Computed values

CaB3O5(OH) (Pna2_1); HSE06; calculated lowest direct bandgap 7.60 eV
ZrGeO4 (zirconium orthogermanate) (I4_1/amd), temperature: 300; r2SCAN; phonon thermal conductivity κ_ph in the direction where it is highest, from the Boltzmann equation with r2SCAN at 300 K 15.57 W/m·K; r2SCAN-BTE orientationally averaged lattice thermal conductivity at 300 K in the isotopically pure limit 14.07 W/m·K; 4-phonon to total scattering rate ratio for heat-carrying modes (phonon BTE, r2SCAN, 300 K) 5.1 %; MFP below which phonons contribute 50% of κ_lat at 300 K (r²SCAN, BTE) 35.7 nm; BTE-calculated LTC along the a axis at 300 K using r2SCAN 12.99 W/m·K; lattice thermal conductivity along the b axis at 300 K (BTE, r2SCAN) 12.99 W/m·K
paraelectric lithium metatantalate (01-15) surface; r2SCAN (remark: perhaps lowered by a distortion); surface energy γ 1.2 J/m^2
ordered TlIn0.5Ga0.5Te2 (I-42m), temperature: 300; Boltzmann equation in r²SCAN+rVV10; average lattice thermal conductivity at 300 K from the Boltzmann transport equation with r2SCAN 0.45 W/m·K; smallest eigenvalue of the κ_L tensor at 300 K (r2SCAN-BTE) 0.27 W/m·K; κ_L anisotropy (max/min) at 300 K from the r²SCAN phonon BTE 2.93; mean relative phonon linewidth at 300 K (BTE, r2SCAN) 6.84 %; off-diagonal fraction κ_OD/κ_L at 300 K (BTE, r2SCAN) 16.42 %
Rh6Sn5Bi (2-1-12) surface (P31m); r2SCAN; surface energy γ 1.4 J/m^2
CuO (P2/m), temperature: 300; Boltzmann equation in r²SCAN+U; r2SCAN+U average phonon linewidth-to-frequency ratio at 300 K 0.9 %; coherence fraction κ_C/κ_L at 300 K (r2SCAN+U, BTE) 2.32 %
Co2Ge3Te3 (R-3); HSE06; calculated lowest direct bandgap 0.90 eV
Na2Pt2Ge (Immm); r2SCAN; bulk modulus B_0 69 GPa